Computed values

Task: estimate the PBEsol result for Sr2PdAg [P21/m].
Answer: DOS near EF (about ±0.4 eV) 0.475 states/eV per atom

Task: estimate the SG4 result for the neutral Zr_Nb defect in ZrNbTe4 [C2/m] (36-atom cell).
Answer: DOS near EF (about ±0.4 eV) 0.544 states/eV per atom

Task: estimate the HSE06 result for Li substituting for Mg in Mg2LaPt [Cmcm] (1 in 12).
Answer: DOS near EF (about ±0.4 eV) 0.469 states/eV per atom

Q: What does PBEsol+D3(BJ) give for the Pb_In defect in LaCuIn [P31m] (1 in 9)?
A: The DOS near EF (about ±0.4 eV) is 0.675 states/eV per atom.

Task: estimate the r2SCAN+SOC result for SrCa5Mg4 [P4/mmm].
Answer: DOS near EF (about ±0.4 eV) 0.888 states/eV per atom

Task: estimate the r2SCAN+SOC result for the Zr_V defect (next to 4 Al, 1 Mn and 9 V) in V4MnAl [P4/mmm] (1 in 16).
Answer: DOS near EF (about ±0.4 eV) 0.990 states/eV per atom

Q: What does HSE06 give for the Pd_Y defect (8-fold site) in Mn5Si3-type Y5Si3 (5% Pd)?
A: The DOS near EF (about ±0.4 eV) is 0.382 states/eV per atom.

Task: estimate the r2SCAN+rVV10 result for the Mg_Zr defect in CdI2-type ZrTe2 (1 in 9) (remark: doubtful).
Answer: DOS near EF (about ±0.4 eV) 0.263 states/eV per atom

Q: What does SCAN+rVV10 give for the Mg_Zn defect in PtAu2Zn [P4mm] (1 in 8)?
A: The DOS near EF (about ±0.4 eV) is 0.307 states/eV per atom.

Task: estimate the PBEsol result for Sr substituting for Ba in Ba2Pd4CuSn3 [P-4m2] (1 in 8).
Answer: DOS near EF (about ±0.4 eV) 0.563 states/eV per atom

Q: What does HSE06 give for Ni5Pd3B4 [Cm]?
A: The DOS near EF (about ±0.4 eV) is 0.287 states/eV per atom.

Task: estimate the r²SCAN result for the neutral C_i defect in EuGe2-type BaSi2 (27-atom cell).
Answer: DOS near EF (about ±0.4 eV) 0.337 states/eV per atom

Q: What does r2SCAN+SOC give for Mg2ZrRh [F-43m]?
A: The DOS near EF (about ±0.4 eV) is 0.832 states/eV per atom.

Task: estimate the mBEEF result for Pb substituting for Ag in AgInSn2 [P4/mmm] (1 in 9).
Answer: DOS near EF (about ±0.4 eV) 0.398 states/eV per atom

Q: What does GAM give for Ga substituting for Ge in IrGe2 [Fm-3m] (1 in 16)?
A: The DOS near EF (about ±0.4 eV) is 0.461 states/eV per atom.

Task: estimate the PBEsol result for the Br_S defect (site 1 of 2) in Sn4AsSeS2 [P2/m] (1 in 8).
Answer: DOS near EF (about ±0.4 eV) 0.337 states/eV per atom

Task: estimate the r²SCAN result for Pd6Ag2Ge [P-62m].
Answer: DOS near EF (about ±0.4 eV) 0.466 states/eV per atom

Task: estimate the WC result for a neutral Nb vacancy (site 1 of 2) in Nb3CN2 [Immm] (30-atom cell).
Answer: DOS near EF (about ±0.4 eV) 0.373 states/eV per atom

Q: What does HSE06 give for As substituting for Si (next to 1 Ge, 4 Si and 5 W) in W3GeSi5 [Fmm2] (1 in 15)?
A: The DOS near EF (about ±0.4 eV) is 0.124 states/eV per atom.

Q: What does r²SCAN give for the neutral Y_Cu defect in YScCu [I4mm] (27-atom cell)?
A: The DOS near EF (about ±0.4 eV) is 1.044 states/eV per atom.

Q: What does r2SCAN+SOC give for YTaGe [I4/mmm]?
A: The DOS near EF (about ±0.4 eV) is 0.807 states/eV per atom.

Task: estimate the LDA result for Cr5Ge3C [P63/mcm].
Answer: DOS near EF (about ±0.4 eV) 1.101 states/eV per atom, spin polarisation near the Fermi level -0.51 % and maximum atom-resolved spin moment 0.212 μB

Q: What does HSE06 give for the neutral Sc_i defect in Sc5Sb4Bi [Immm] (30-atom cell)?
A: The DOS near EF (about ±0.4 eV) is 0.323 states/eV per atom.

Task: estimate the PBEsol result for Ba2Zn6In [P-3m1].
Answer: DOS near EF (about ±0.4 eV) 0.513 states/eV per atom, Voigt–Reuss–Hill shear modulus 15.64 GPa, Hill-averaged Young's modulus 42.12 GPa, elastic stiffness c11 57.89 GPa, elastic stiffness c12 40.12 GPa and elastic stiffness c13 33.51 GPa

Task: estimate the r²SCAN result for the Sc_Sr defect (4-fold site) in Sr9CaSi6 [C2/m] (1 in 18).
Answer: DOS near EF (about ±0.4 eV) 0.291 states/eV per atom

Q: What does MS1 give for the neutral Ru_Pt defect in Ru2PtAg [Cm] (36-atom cell)?
A: The DOS near EF (about ±0.4 eV) is 0.850 states/eV per atom.

Task: estimate the HSE06 result for TaMoN [P4/nmm].
Answer: DOS near EF (about ±0.4 eV) 0.216 states/eV per atom

Task: estimate the PBEsol result for the Pt_Rh defect (site 1 of 3) in Sc2Ir3Rh3B4 [P2/m] (1 in 6).
Answer: DOS near EF (about ±0.4 eV) 0.404 states/eV per atom

Task: estimate the LAK result for the neutral Al_i defect in VAl12 [Im-3] (52-atom cell).
Answer: DOS near EF (about ±0.4 eV) 0.428 states/eV per atom

Task: estimate the HSE06 result for the neutral V_Bi defect in Cu3BiS4 [I-42m] (32-atom cell).
Answer: DOS near EF (about ±0.4 eV) 0.480 states/eV per atom

Task: estimate the PBEsol result for RhNiCu2 [R-3m].
Answer: DOS near EF (about ±0.4 eV) 1.168 states/eV per atom, spin polarisation near the Fermi level -16.91 % and maximum atom-resolved spin moment 0.350 μB

Task: estimate the r²SCAN result for the Se_S defect in Zr5Pb3S [P63/mcm] (1 in 4).
Answer: DOS near EF (about ±0.4 eV) 0.501 states/eV per atom